Simulation summary

At the PBE level, CHgRu3 in Pm-3m shows a density of electronic states g(E) within roughly 0.2 eV on either side of the Fermi level of 1.279 states/eV per atom.

At the PBE level, BiBrHg2 in P3m1 shows a volume per atom of 34.6 Å^3/atom.

At the HSE06@PBE level, an atomically thin sheet of BiNbS2Se2 (+3% biaxial strain in its plane) (remark: doubtful) shows an ionization energy of 5.88 eV.

According to PBEsol, manganese sulfide in P6_3/mmc (at 2 GPa) has a density of electronic states g(E) within roughly 0.2 eV on either side of the Fermi level of 0.590 states/eV per atom, a DOS spin polarization near E_F of -18.85 % and a highest spin magnetic moment among all atomic sites of 1.933 Bohr magnetons. Measurements on MnS (α, Fm-3m) at ambient pressure find an ordered moment of 5 μB (for Mn, low temperature, neutron diffraction).

According to HSE06@PBE, an atomically thin sheet of Cl4PbSn (on the lattice of PbSnBr4) has an ionization energy of 7.46 eV.

At the PBE+D3(BJ) level, NbWS2Se2 in P3m1 (-2.4% biaxial strain in the (0001) plane) shows a unit-cell edge length a of 3.207 Å, a c-axis length of 12.40 Å, a mass density of 7.502 g cm⁻³, a mean NN distance of 2.464 Å, a min. Se–1NN distance of 2.531 Å and a longest Se bond length in the first coordination shell of 2.568 Å.

According to PET-OMAD-S+D3(BJ) (machine-learned potential), ZrPCl in P3m1 has a VRH shear modulus G of 23.64 GPa, an aggregate Young's modulus Y (VRH) of 58.41 GPa, an elastic tensor component C11 of 107.2 GPa, an elastic tensor component C12 of 27.45 GPa, an elastic tensor component C13 of 10.97 GPa and an elastic tensor component C33 of 48.19 GPa.

At the PET-OMAD-S (machine-learned potential) level, AgLiS in Pnma shows a volume per atom of 17.8 Å^3/atom.